Calculations on indium on the zinc site in lanthanum palladium zinc germanide (LaPdZnGe2) [I-4m2, no. 119] (1 in 5) with PET-OMat-S (machine-learned potential) yield a substitution energy of 0.59 eV.
With r2SCAN+D3(BJ), we obtain for tantalum on the hafnium site (13-fold site) in hafnium telluride (Hf3Te2) [I4/mmm, no. 139] (1 in 15) a lattice constant a of 3.666 Å, a lattice constant c of 18.18 Å, a mean distance from the doped site to its 13 nearest neighbours of 3.204 Å and a change in volume per atom of -0.869 %.
Calculations on the neutral aluminum vacancy (6-fold site) in intermetallic Rh2Al3 [P-3m1, no. 164] (30-atom cell) with HSE12 yield a density of states within about 0.4 eV of the Fermi level of 0.391 states/eV per atom.
Calculations on gold on the copper site (site 3 of 3) in intermetallic AgCu3Zn4 [P4/mmm, no. 123] (1 in 12) with r2SCAN+D3(BJ)-ATM (remark: doubtful: it includes the strain energy of another functional's geometry) yield a substitution energy of -0.11 eV.
Calculations on Si substituting for Sb in Ag3SbTe4 [Pmn21] (1 in 4) with optB88-vdW yield a calculated widest gap near the Fermi level of 0.756 eV and a calculated gap between filled and empty levels of 0.000 eV.
With r2SCAN+SOC, we obtain for tungsten on the scandium site in intermetallic Sc2IrCu [Fm-3m, no. 225] (1 in 16) a substitution energy of 2.39 eV.
With PBEsol+U, we obtain for gadolinium on the niobium site (12-fold site) in niobium selenide (Nb5Se4) [I4/m, no. 87] (1 in 15) a density of states within about 0.4 eV of the Fermi level of 0.577 states/eV per atom, a spin polarisation near the Fermi level of -1.04 %, a net spin moment of the cell of 7.154 μB and a largest spin moment on one atom of 6.929 μB.
Calculations on the neutral cadmium vacancy (site 1 of 2) in ordered Mg0.25Cd0.5Zn0.25S [R3m, no. 160] (32-atom cell, from the pure elements) with SCAN (remark: doubtful: it includes the strain energy of another functional's geometry) yield a formation energy of 4.45 eV.
Calculations on the (100) face of ordered Cs0.5Rb0.5BrF [I4mm, no. 107] (8.3 Å film) with HSEsol+SOC yield a calculated band gap of 2.96 eV.
With MACE-MPA-0 (machine-learned potential), we obtain for a neutral Sr vacancy (7-fold site) in Sr3AuSn3 [P-1] (28-atom cell, from the pure elements) a formation energy of 2.33 eV.
Calculations on the (10-10) face of magnesium rhodium silicide (Mg2RhSi) [P63/mmc, no. 194] (3.6 Å film) with HISS (remark: doubtful) yield a density of states within about 0.2 eV of the Fermi level of 0.260 states/eV per atom.
Calculations on the neutral oxygen vacancy (6-fold site) in barium yttrium molybdenum oxide (Ba3Y2MoO9) [P-3m1, no. 164] (30-atom cell) with r2SCAN+rVV10 yield a net spin moment of the cell of 2 μB and a largest spin moment on one atom of 0.410 μB.